First-principles data

Cd2Sn2SbP3 (C2) (at 600 K) was studied in r2SCAN+rVV10, where its cubic forces at classical thermal displacements percent of harmonic equals 26, its four phonon percent of heat carrying phonons scattering equals 26 and its tunnelling percent of conductivity equals 2.